Calculations on Au3SiBi (Imma) with DFT (r2SCAN) yield a volume of 21 Å³/atom.
With DFT (r2SCAN), we obtain for Mn4CrS8 (R-3m) a formation energy of -0.9 eV/atom.